Computed values

formula	space group	case	theory	remark	result
surface reaction CH$_2$CHC* → CHCHC* + H* on the Ni-terminated δ-Ni$_2$Si(100) surface (axes b < a < c)	-	-	r²SCAN+rVV10//rev-vdW-DF2	not checked against measurements	ΔE$_r$ (each adsorbed species calculated separately) 0.02 eV
vapor-phase abstraction reaction of WO$_2$Cl$_2$ with hydrogen atoms producing WO$_2$Cl and HCl	-	-	transition-state theory with Eckart tunneling on CCSD(T)//ωB97X-D3(BJ)	not checked against measurements; strong spin-orbit coupling is left out; its basis overbinds saddles with such heavy atoms, so the barrier is probably too low	decadic logarithm of the reaction rate constant in cm³ per molecule per second at 100 °C in the high-pressure limit -13.2; decadic logarithm of the reaction rate constant in cm³ per molecule per second at 200 °C in the high-pressure limit -12.6; decadic logarithm of the reaction rate constant in cm³ per molecule per second at 300 °C in the high-pressure limit -12.2; decadic logarithm of the reaction rate constant in cm³ per molecule per second at 400 °C in the high-pressure limit -11.9
Li$_2$AgSn	F-43m, #216	-	RPBE	not checked against measurements	S$_F$, summed over both spins 24.2 Å⁻²; average Fermi velocity 10.1 ×10⁵ m/s; density of states at the Fermi level 0.284 states/(eV atom)
amorphous phase of In-Ga-Zn-O with 1:1:4 cation stoichiometry	-	O atom (neighbours Zn at 1.91 Å (which has 4 O), Zn at 1.93 Å (4 O), Zn at 2.02 Å (3 O), Zn at 2.14 Å (3 O); 2.83 Å from the defect) at an O vacancy (charge 0; the missing O was bonded to 4 Zn; nearest metals Zn at 1.7 Å, Zn at 1.9 Å, Zn at 1.9 Å, Zn at 3.0 Å and In at 3.4 Å)	DFT (r2SCAN)	such values missed their lab check; a learned potential made the glass; the sign means little, as η is near 1	NQCC C_Q for ¹⁷O 2.39 MHz; electric-field-gradient (EFG) asymmetry η 0.88
an isolated pair of neutral Cd and Lu atoms	-	lowest electronic state found, relative to the separate atoms	scalar-relativistic ωB97M-V	not checked against measurements	interaction energy ΔE$_{int}$ at 0.4 Å 7660.7 eV; interaction energy ΔE$_{int}$ at 0.45 Å 5294.3 eV; interaction energy ΔE$_{int}$ at 0.5 Å 3723.4 eV; interaction energy ΔE$_{int}$ at 0.6 Å 1993.6 eV; interaction energy ΔE$_{int}$ at 0.7 Å 1137.5 eV; interaction energy ΔE$_{int}$ at 0.8 Å 664.8 eV
heavily tellurium-doped 3C-SiC (F-43m) with 0.926% carbon-site substitution (4.5×10²⁰ cm⁻³)	-	periodic array of neutral dopants, at the undoped r2SCAN lattice, no spin-orbit coupling	TASK on r²SCAN geometries	the same calculation in HSE06 missed its lab check	calculated bandgap shift upon doping, measured between the host-like band edges -0.116 eV
an isolated pair of neutral Be and N atoms	-	lowest electronic state found, relative to the separate atoms	scalar-relativistic PBE0	not checked against measurements	interaction energy ΔE$_{int}$ at 0.05 Å 5947.1 eV; interaction energy ΔE$_{int}$ at 0.07 Å 3829.4 eV; interaction energy ΔE$_{int}$ at 0.1 Å 2328.1 eV; interaction energy ΔE$_{int}$ at 0.125 Å 1666.1 eV; interaction energy ΔE$_{int}$ at 0.15 Å 1242.4 eV; interaction energy ΔE$_{int}$ at 0.2 Å 741.7 eV
amorphous phase of In-Ga-Zn-O with 2:3:1 cation stoichiometry	-	Ga atom (neighbours O at 1.83, 1.89, 1.94 and 2.31 Å; H at 1.61 Å; nearest metal Ga at 2.90 Å; 1.61 Å from the defect) at interstitial H (charge -1; as H on metal; nearest metals Ga at 1.6 Å, Zn at 1.7 Å, Ga at 2.5 Å, Ga at 3.0 Å and In at 3.0 Å)	HSE06 on r²SCAN geometries	such values missed their lab check; a learned potential made the glass; usually not the lowest form at this charge; includes a lasting rearrangement of the glass	⁷¹Ga quadrupolar coupling constant C_Q 19.0 MHz; electric-field-gradient (EFG) asymmetry η 0.48